At the r2SCAN meta-GGA level, hexagonal ZrMo3N4 (space group P-6m2) (P3m1 order with 6% unlike pairs) shows a ρ_calc of 8.590 g/cm^3, a mean nearest-neighbour (NN) spacing of 2.191 Å, a unit cell dimension a of 2.913 Å and a c-axis length of 22.90 Å.